Computed values

Q: What does GGA-PBEsol give for trigonal Nb₆WC₂N₅ (P3m1) (+1.5% biaxial strain in (0001), no Poisson relaxation)?
A: The theoretical band gap Eg is 0.00 eV.